Computed values

Within vdW-DF2, Ni₆TaSb (Cmmm, orthorhombic) (on the lattice of Ni6BiSb) (remark: doubtful: it relaxed to a cell whose proportions differ from the given one's by over 8%) is found to have a D(E) averaged from about 0.2 eV below to about 0.2 eV above E_F of 0.828 states/eV per atom. Ga₃PSb₂ (P3m1, trigonal) was studied in LDA, where its D(E) averaged from about 0.2 eV below to about 0.2 eV above E_F equals 0.050 states/eV per atom. Hf₄AuZn (Cmmm, orthorhombic) was studied in AM05, where its D(E) averaged from about 0.2 eV below to about 0.2 eV above E_F equals 0.561 states/eV per atom. Within HSE, AgTlGeF₆ (P312, trigonal) (remark: without LO-TO splitting) is found to have a top zone-centre optical mode of 602 cm^-1. Within PBEsol+D3(BJ), Ca₂BiSb₂ (Immm, orthorhombic) is found to have an atomic volume of 27.9 Å^3/atom. Within SevenNet-0 (machine-learned potential), Na2AcLaSe4 (P2/m) is found to have a heat of formation of -1.76 eV atom⁻¹. Within GGA-PBEsol, RbF₂ (I4/mmm, tetragonal) (on the lattice of CsF2) (remark: without LO-TO splitting) is found to have a top zone-centre optical mode of 431 cm^-1. ordered Ca₂NCl₀.₅I₀.₅ (R3̄m, rhombohedral) (+2.4% biaxial strain in the (11-20) plane, other dimensions held) was studied in GAM, where its E_strain equals 8.064 meV atom⁻¹ and its average in-plane stress (tensile positive) equals 2.538 GPa. ordered In₀.₅Ga₀.₅S (R3m, rhombohedral) (-1% uniaxial strain along [0001]) was studied in rVV10, where its computed band gap equals 0.52 eV. Ba₃Lu₂O₇ (I4/mmm, tetragonal) (+2% biaxial strain in the (110) plane) was studied in r²SCAN, where its D(E) averaged from about 0.4 eV below to about 0.4 eV above E_F equals 0.960 states/eV per atom, its E_strain equals 7.702 meV atom⁻¹ and its average in-plane stress (tensile positive) equals 3.431 GPa. ordered In₀.₂₅Ga₀.₇₅P₀.₂₅Sb₀.₇₅ (Amm2, orthorhombic) was studied in r²SCAN, where its D(E) averaged from about 0.2 eV below to about 0.2 eV above E_F equals 0.051 states/eV per atom. Al₄Se₃Po₂ (C2/m, monoclinic) was studied in r2SCAN-L, where its heat of formation equals -0.41 eV atom⁻¹. Within SevenNet-l3i5 (machine-learned potential), Be2GeSiAs4 (I-4) is found to have a heat of formation of -0.21 eV atom⁻¹. Within N12, Ta₅WN₆ (P6̄, hexagonal) is found to have a D(E) averaged from about 0.4 eV below to about 0.4 eV above E_F of 0.284 states/eV per atom. HfSnS₃Se (Cm, monoclinic) was studied in r2SCAN+D3(BJ), where its atomic volume equals 23.5 Å^3/atom. Within HISS, In2Au3As5 (R3m) (on the lattice of In2Au3Sb5) is found to have a D(E) averaged from about 0.2 eV below to about 0.2 eV above E_F of 0.529 states/eV per atom.